DFT results

| crystal | case | functional | remark | result |
|---|---|---|---|---|
| amorphous InGaO_x (In/Ga = 1/1) | O atom (bonded to 4 In; 2.75 Å from the defect) at interstitial H (charge -1; as a hydroxyl; nearest metals Ga at 2.5 Å, In at 2.6 Å, In at 2.8 Å, In at 2.9 Å and In at 3.0 Å) | LAK on r²SCAN geometries | such values missed their lab check; a learned potential made the glass; metals trap two of the electrons, and in HSE06 such forms are almost never as stable as charge +1; includes a lasting rearrangement of the glass | nuclear quadrupole coupling constant C_Q of ¹⁷O -1.60 MHz |
| reaction RuH2(PF3)4(g) + Al(CH3)3(g) + 1/2 H2(g) → RuAl(s) + 4 PF3(g) + 3 CH4(g) | - | rev-vdW-DF2 | this method missed its lab check, putting depositions too far uphill | ΔE_elec of reaction -1.14 eV; free energy of reaction, ΔG_r, at 200 °C and a partial pressure of 1 bar for each gas -4.04 eV; free energy of reaction, ΔG_r, at 300 °C and a partial pressure of 1 bar for each gas -4.64 eV; free energy of reaction, ΔG_r, at 400 °C and a partial pressure of 1 bar for each gas -5.21 eV |
| hydrogen-free silicon oxycarbide glass with 9 atomic percent carbon (simulated as Si42C10O64) | reaction Si-C + NH3 → Si-NH2 + H-C of one molecule with one Si-C bond, lowest of all such bonds tested | PBE0-D3(BJ) on r²SCAN+rVV10 geometries | barely checked against measurements; the glass is a bond-switching model; probably about 0.2 eV too low, to judge by coupled cluster on molecules | relative TS energy ΔE_TS (w.r.t. the gas-phase reactant and guest-free glass) 0.19 eV |
| transition state in the aqueous oxidation of the Ge-H bond of Ge(GeH3)3-H (a cluster model of germanium) by H2O2 | 3 further explicit waters, etchant at 1 mol/L, one-step oxidation; at this point: Ge-O forms, H-O forms, Ge-H breaks, O-O breaks and 4 H transfers | B3LYP-D4/C-PCM | - | length of the Ge–H bond to the leaving group 1.665 Å; imaginary frequency (absolute value) 855 1/cm; r(Ge–O, forming) 2.964 Å; ∠(incoming group···central atom–leaving group) 9 deg |